DFT results

The (2-1-15) surface of InGeS3 [P-31m] (ending in Ge0.5S1.5 (out of InGeS3) over InGe0.5S1.5 (out of InGeS3) and InGeS3, from the bulk band edges) was studied in r²SCAN+rVV10, where its ionization potential (IP) equals 6.28 eV.
A dilute W impurity in nickel palladium telluride NiPd2Te2 [Ibam, No. 72] was studied in r²SCAN (remark: it replaces Pd; with a chemical potential of -0.42 eV for the replaced atom), where its solution enthalpy referenced to the pure solute element equals 1.29 eV.
The C_O-Ge_In complex in bixbyite In2O3 [Ia-3, No. 206] was studied in r²SCAN (remark: the host may rearrange around C_O–Ge_In(+5); C_O–Ge_In(+5) may not be converged; the host may rearrange around C_O(+4)), where its E_bind for (C_O–Ge_In)^{5+} from C_O^{4+} + Ge_In^{+} (positive means attraction) equals -0.65 eV.
Within r²SCAN, the (110) facet of scandium zirconium oxide Sc2ZrO [Cmmm, No. 65] (terminated by half a plane of Zr over Sc) is found to have a surface energy σ of 1.60 J/m2.
Within r²SCAN with HSE06 band edges, Cl on O's site in LaTaO4 [Cmc21] (site 4a at 0 0.09 0.58, in the growth that favours it most) (remark: further charges may be stable; The perfect crystal gains by a distortion that a defect or a carrier set off in another calculation, so it is probably unstable at 0 K, and these numbers are for the undistorted form) is found to have a defect formation energy with EF halfway between the VBM and CBM of 0.38 eV.
Neutral Vac_O in bismuth indium oxide BiInO2 [P6_3/mmc, No. 194] (O-rich) was studied in r²SCAN, where its defect formation energy without geometry optimisation equals 4.09 eV.
The (10-10) facet of tantalum iron boride TaFeB [P-62m, No. 189] (terminated by half a plane of Fe over TaFeB) was studied in r²SCAN, where its work function φ equals 4.42 eV.
Within r²SCAN, the (010) facet of Ag2Cu2TeO6 [C2/m, No. 12] (terminated by AgCuO2 over TeO2) is found to have an energy of the lowest unoccupied surface state below the CBM of 0.63 eV and a direction-averaged surface stress (tensile positive) of -0.2 N/m.
C_As in ordered GaSb0.125As0.875 [F-43m, No. 216] (site 24g at 0.0 0.25 0.25, in the growth that favours it most) was studied in r²SCAN with HSE06 band edges, where its defect formation energy of the 0 charge state for EF at the valence band edge equals 2.12 eV and its defect formation energy of the -1 charge state for EF at the valence band edge equals 2.15 eV.
Within r²SCAN, the (100) facet of yttrium copper oxide Y2CuO4 [Cmce, No. 64] (terminated by half a plane of CuO2 over Y) is found to have a surface relaxation Δz of the outer O atoms (relative to the slab center, outward positive) of -0.37 angstrom and a surface relaxation Δz of the outer Cu atoms (relative to the slab center, outward positive) of -0.07 angstrom.
Within r²SCAN with HSE06 band edges, Ga vacancy in AgGaGeS4 [I-4] (remark: further charges may be stable) is found to have a number of unpaired electrons (q = +1) of 0.00, a number of unpaired electrons (q = -1) of 0.00, a number of unpaired electrons (q = -2) of 1 and a number of unpaired electrons (q = -3) of 0.00.
Vac_N in α-Ge3N4 (site 6c at 0.0 0.68 0.04) was studied in DD-RSH-CAM (remark: further charges may be stable), where its (+/0) thermodynamic transition level above the valence band edge equals 2.52 eV, its (+/0) thermodynamic transition level below the conduction band edge equals 2.00 eV, its (0/−) thermodynamic transition level above the valence band edge equals 3.15 eV, its (0/−) thermodynamic transition level below the conduction band edge equals 1.37 eV, its (−/2−) thermodynamic transition level above the valence band edge equals 4.37 eV and its (−/2−) thermodynamic transition level below the conduction band edge equals 0.15 eV.
The (10-1) facet of yttrium iron silicide YFeSi2 [P2_1/m, No. 11] (terminated by Y over Fe) was studied in r²SCAN, where its surface energy σ equals 1.71 J/m2.
Within r²SCAN+rVV10, the (001) facet of Bi3AsTe3 [P2_1/m, No. 11] (terminated by Te over BiTe, from the bulk band edges) is found to have an ionization potential (IP) of 4.81 eV.
The (001) facet of AgRu2(P2O7)2 [P-1, No. 2] (terminated by half a plane of AgRu over O) was studied in r²SCAN, where its work function φ equals 5.47 eV.
Within r²SCAN with HSE06 band edges, Sm on Hf's site in Hf2ON2 [I4/mmm] (remark: further charges may be stable) is found to have a non-4f unpaired-electron count for net charge 0 of 1 and a non-4f unpaired-electron count for net charge -1 of 0.00.
Within r²SCAN with HSE06 band edges, interstitial O in Li4GeO4 [Cmcm] (remark: further charges may be stable) is found to have a (+/0) thermodynamic transition level above the valence band edge of 1.13 eV, a (+/0) thermodynamic transition level below the conduction band edge of 5.06 eV, a (0/2−) thermodynamic transition level above the valence band edge of 3.72 eV and a (0/2−) thermodynamic transition level below the conduction band edge of 2.47 eV.
Within HSE, the As_Ge-Vac_Ge complex in rutile GeO2 [P4_2/mnm, No. 136] (remark: the host may rearrange around As_Ge–v_Ge(0); As_Ge–v_Ge can rearrange into a lower defect) is found to have a metastable (0/−) thermodynamic transition level above the valence band edge of 1.58 eV and a metastable (0/−) thermodynamic transition level below the conduction band edge of 2.16 eV.
Within r²SCAN with HSE06 band edges, interstitial H in ZnGa2Se4 [P-42m] (in the growth that favours it most) is found to have a defect formation energy of the +1 charge state for EF at the valence band edge of 0.24 eV and a defect formation energy of the -1 charge state for EF at the valence band edge of 3.83 eV.
Ti_Al in delafossite AgAlO2 [R-3m, No. 166] was studied in HSE (remark: further charges may be stable), where its (+/0) thermodynamic transition level above the valence band edge equals 2.32 eV and its (+/0) thermodynamic transition level below the conduction band edge equals 0.49 eV.
C_O in Zn3O(SO4)2 [P2_1/m, No. 11] (site 2e at 0.63 0.25 0.26) was studied in DD-RSH-CAM, where its (2+/+) thermodynamic transition level above the valence band edge equals 3.49 eV, its (2+/+) thermodynamic transition level below the conduction band edge equals 4.86 eV, its (+/0) thermodynamic transition level above the valence band edge equals 4.10 eV, its (+/0) thermodynamic transition level below the conduction band edge equals 4.25 eV, its (0/−) thermodynamic transition level above the valence band edge equals 5.26 eV and its (0/−) thermodynamic transition level below the conduction band edge equals 3.09 eV.
H_i in BaAs2O6 [C2/c, No. 15] was studied in HSE, where its (+/−) thermodynamic transition level above the valence band edge equals 3.48 eV and its (+/−) thermodynamic transition level below the conduction band edge equals 1.52 eV.
Nb [Im-3m, No. 229] was studied in r²SCAN, where its ΔEf equals 0.00 eV atom⁻¹.
Within r²SCAN with HSE06 band edges, Gd_Zr in ZrSiO4 [I4_1/amd, No. 141] (remark: further charges may be stable) is found to have an emission bandwidth at room temperature for electron capture by a center of charge 0 of 0.69 eV.